Calculated properties

Formula & Space group & Method & Result \\
\hline
Y2Cu3AlGe4 & P-4m2 & DFT (r2SCAN) & volume-normalised absorption cross-section of a small spherical particle in water over 400–700 nm 12 μm²/μm³; volume-normalised absorption cross-section of a small spherical particle in water over 700–1350 nm 4.8 μm²/μm³ \\
monoclinic ZnNiPuO6 & C2/c, monoclinic & r2SCAN+U & heat of formation -1.77 eV/atom \\
orthorhombic SrMg2Zn & Cmcm, orthorhombic & DFT (r2SCAN) & number of electrons in occupied 3d states per Zn atom 10; band center ε_3d − E_F of occupied Zn states -7.38 eV \\
monoclinic C8H6AgN3 & P21/c, monoclinic & hybrid DFT (HSE06) & calculated minimum vertical gap between the valence and conduction bands 3.28 eV; calculated E_g (with SOC) 3.12 eV \\
orthorhombic Ta6MnFe5 & Immm, orthorhombic & DFT (r2SCAN) & net magnetic moment μ 0.41 Bohr magnetons per atom \\
Ho3Al2 & P42/mnm & DFT (r2SCAN) & bare plasma frequency ω_pl 1.16 eV; square root of the mean-square Fermi velocity 1.46 ×10⁵ m/s; resistivity–mean free path product (ρλ) 58.6 ×10⁻¹⁶ Ω m²; smallest principal plasma frequency 1.14 eV; largest principal plasma frequency 1.19 eV; best-axis ρλ 58.4 ×10⁻¹⁶ Ω m² \\
orthorhombic Rb2NaCdCl5 & Cmc21, orthorhombic & r2SCAN+rVV10 & NN Na–Cl separation 2.56 Å; NN Cd–Cl separation 2.58 Å; NN Rb–Cl separation 3.13 Å \\
monoclinic TiVTe4 & C2/m, monoclinic & r2SCAN+rVV10 & number of electrons in occupied 5p states per Te atom 4.3; band center ε_5p − E_F of occupied Te states -2.75 eV \\
tetragonal MgMnFeO4 & P4122, tetragonal & r2SCAN+U & mean atomic volume 10.5 Å^3/atom \\
Ho3Co2Ge3 & Cmcm & DFT (r2SCAN) & mean atomic volume 18.7 Å^3/atom \\
monoclinic Pd6CuGa5 & P2/m, monoclinic & DFT (r2SCAN) & real part ε_1 of the complex permittivity for 633 nm light -6.6; absorptive part ε_2 of the complex permittivity for 633 nm light 6.1 \\
tetragonal Ta2MoCo9 & P4/mmm, tetragonal & DFT (r2SCAN) & absolute value of the spin moment μ_S at the Ta site (SOC included) 0.25 μ_B; absolute value of the spin moment μ_S at the Mo site (SOC included) 0.36 μ_B; total m_s (with SOC) 4.62 μB per formula unit \\
trigonal CaAgIrF6 & P-31c, trigonal & r2SCAN shifted to the HSE06 gap & ordinary refractive index at 589 nm 1.65; refractive index n_c at 589 nm 1.61 \\
rhombohedral ZrFeCo2 & R-3m, rhombohedral & DFT (r2SCAN) & net magnetic moment μ 1.13 Bohr magnetons per atom \\
monoclinic Rb2AcUS4 & P2/m, monoclinic & r2SCAN+rVV10 & effective electron mass in the b direction 0.35 m_0; m_e* (⊥ bc) 0.53 m_0; m_e* along c 0.76 m_0 \\
hexagonal Pb5V3O12F & P63/m, hexagonal & DFT (r2SCAN) & calculated band gap 3.16 eV \\